{"formula": "Te diffusion along the Σ5 (310)[001] symmetric tilt grain boundary in fcc Rh", "xc": "DFT-r2SCAN", "remark": "this method missed its lab check; may depend on the cell's width", "migration activation energy Em of interstitial(cy) Te parallel to [001] [eV]": 0.58}